Calculated properties

According to DFT-r2SCAN, monoclinic K$_4$NpO$_{12}$Pu$_3$ (space group C2/m) has a μ$_{0M}$ of 0.34 T.

According to r2SCAN+U, orthorhombic CrO$_4$VZn (space group Imma) has a μ$_{0M}$ of 0.16 T.